First-principles data

Compound	System	Method	Remark	Result
Si(111) with a single hydrogen atom chemisorbed on each first-layer silicon atom	etch step (*Si)SiH2(OH) + HCl(g) → *SiH + SiH2Cl(OH)(g) (HCl breaking the last Si-Si back bond), 1.15 nm² cell	transition-state theory on HSE06-D3(BJ)//r2SCAN+rVV10 with a ωB97M-V cluster correction	r2SCAN+rVV10 missed its lab check on barriers	log base 10 of the number of barrier crossings per second per open site from the gas at 25 °C and 1 Torr -19.8; log base 10 of the number of barrier crossings per second per open site from the gas at 250 °C and 1 Torr -10.4; log base 10 of the number of barrier crossings per second per open site from the gas at 600 °C and 1 Torr -5.3; decadic logarithm of the barrier-crossing rate constant in s⁻¹ from the adsorbed state at 25 °C -14.7; decadic logarithm of the barrier-crossing rate constant in s⁻¹ from the adsorbed state at 250 °C -3.4; decadic logarithm of the barrier-crossing rate constant in s⁻¹ from the adsorbed state at 600 °C 2.6
amorphous SiO2 with 4.1 OH per nm²	etch step (*O)2SiF2 + HCl(g) → (*O)SiClF2 + *OH (HCl breaking the Si-O back bond), at a site where one Si atom starts bonded to F at 1.58, F at 1.58, O at 1.59, O at 1.61 Å, 1.45 nm² cell	transition-state theory on ωB97M-V//r2SCAN+rVV10 with a CCSD(T) cluster correction	r2SCAN+rVV10 missed its lab check on barriers; one patch of a glass that a learned potential made; one site of one small amorphous model; the reference surface relaxed to a lower form; the surface is metastable, as it has a lower form	log10 of the rate in s⁻¹ at which a free site reacts over the barrier with the gas at 1 Torr, 25 °C -19.3; log10 of the rate in s⁻¹ at which a free site reacts over the barrier with the gas at 1 Torr, 250 °C -10.1; log10 of the rate in s⁻¹ at which a free site reacts over the barrier with the gas at 1 Torr, 600 °C -5.1; common logarithm of the elementary-step rate constant in s⁻¹ at 25 °C, referenced to the adsorbed state -14.4; common logarithm of the elementary-step rate constant in s⁻¹ at 250 °C, referenced to the adsorbed state -3.3; common logarithm of the elementary-step rate constant in s⁻¹ at 600 °C, referenced to the adsorbed state 2.6